| Formula | Space group | Method | Result |
|---|---|---|---|
| CdHg3S2Te2 | Amm2, no. 38 | r²SCAN | shear modulus (Hill average) 11.20 GPa; Young's modulus (Hill average) 31.16 GPa; Poisson's ratio (Hill average) 0.391; longitudinal speed of sound in a polycrystal 2.988 km/s; transverse speed of sound in a polycrystal 1.263 km/s; elastic Debye temperature 136.0 K |
| La2Ni2O5 | P42/m | HSE06 | shear modulus (Hill average) 62.73 GPa; Young's modulus (Hill average) 164.4 GPa; elastic constant C11 227.8 GPa; elastic constant C12 107.6 GPa; elastic constant C13 77.70 GPa; elastic constant C33 328.2 GPa |
| Zn3CdHg2S6 | P1 | Stillinger-Weber (force field) | shear modulus (Hill average) 25.13 GPa; Young's modulus (Hill average) 67.38 GPa; highest zone-centre vibration of the computed cell 449.6 cm⁻¹; energy of mixing from Cd2HgS3 and Zn2HgS3 in the Cmc21 structure 4.681 meV/atom; Poisson's ratio (Hill average) 0.341; longitudinal speed of sound in a polycrystal 4.309 km/s |
| MgGeSbAs | I212121, no. 24 | PET-OMat-S+D3(BJ) (machine-learned potential) | shear modulus (Hill average) 19.36 GPa; Young's modulus (Hill average) 51.21 GPa; highest zone-centre vibration of the computed cell 283.0 cm⁻¹; energy of mixing from MgGeAs2 and MgGeSb2 in the I-42d structure 16.71 meV/atom; Poisson's ratio (Hill average) 0.322; longitudinal speed of sound in a polycrystal 4.091 km/s |
| Ti3AuAl2 | P4/mmm, no. 123 | MACE-MPA-0 (machine-learned potential) | shear modulus (Hill average) 62.68 GPa; Young's modulus (Hill average) 162.6 GPa; elastic constant C11 203.1 GPa; elastic constant C12 74.79 GPa; elastic constant C13 114.0 GPa; elastic constant C33 192.5 GPa |
| Mg2Cd3S4Se | Imm2, no. 44 | PET-OMat-S (machine-learned potential) | shear modulus (Hill average) 17.73 GPa; Young's modulus (Hill average) 47.76 GPa; Poisson's ratio (Hill average) 0.347; longitudinal speed of sound in a polycrystal 4.433 km/s; transverse speed of sound in a polycrystal 2.147 km/s; elastic Debye temperature 243.8 K |
| Rb2NaIrCl6 | P-3m1, no. 164 | PET-OMAD-S+D3(BJ) (machine-learned potential) | shear modulus (Hill average) 6.30 GPa; Young's modulus (Hill average) 16.35 GPa; elastic constant C11 38.97 GPa; elastic constant C12 11.39 GPa; elastic constant C13 2.82 GPa; elastic constant C33 19.16 GPa |
| ordered K2.5Li0.5As | R-3m, no. 166 | MACE-MPA-0 (machine-learned potential) | shear modulus (Hill average) 7.22 GPa; Young's modulus (Hill average) 18.68 GPa; elastic constant C11 30.65 GPa; elastic constant C12 13.36 GPa; elastic constant C13 3.88 GPa; elastic constant C33 32.79 GPa |
| Mg2Pd3AuZn10 | Cm | PET-MAD-S 1.6 (machine-learned potential) | shear modulus (Hill average) 30.72 GPa; Young's modulus (Hill average) 82.48 GPa; highest zone-centre vibration of the computed cell 337.6 cm⁻¹; energy of mixing from MgPd2Zn5 and MgAu2Zn5 in the Immm structure -0.174 meV/atom; Poisson's ratio (Hill average) 0.343; longitudinal speed of sound in a polycrystal 3.935 km/s |
| RuCo4Cu9 | P-6m2 | MACE-MPA-0 (machine-learned potential) | shear modulus (Hill average) 56.41 GPa; Young's modulus (Hill average) 151.2 GPa; elastic constant C11 252.5 GPa; elastic constant C12 152.7 GPa; elastic constant C13 86.18 GPa; elastic constant C33 271.9 GPa |
| Mg2La3Au3Sn | Amm2 | MACE-MPA-0 (machine-learned potential) | shear modulus (Hill average) 25.18 GPa; Young's modulus (Hill average) 66.40 GPa; Poisson's ratio (Hill average) 0.318; longitudinal speed of sound in a polycrystal 3.346 km/s; transverse speed of sound in a polycrystal 1.727 km/s; elastic Debye temperature 195.1 K |
| NiAu8 | I4/mmm, no. 139 | MACE-MPA-0 (machine-learned potential) | shear modulus (Hill average) 24.16 GPa; Young's modulus (Hill average) 68.51 GPa; elastic constant C11 171.5 GPa; elastic constant C12 112.8 GPa; elastic constant C13 130.8 GPa; elastic constant C33 158.7 GPa |